1. clean α-Al2O3(0001) surface, surface Al atom (bonded to 3 O, and to C of the adsorbate; 0.6 Å above the adsorbate-free surface's top heavy atom; one of 2 alike) beside reacted AlEt3 (split into C2H5Al (on O) and 2 × C2H5 (on Al)), coverage 0.73 per nm²: PBEsol ΔSCF on r2SCAN+rVV10 geometries (remark: its lab check passed, but had no case like this; its calibration, in a metal, may not carry over; other products may be lower) Al 2p3/2 binding energy (referenced to the vacuum level of the adsorbate-free surface, calibrated to one measured line) 77.40 eV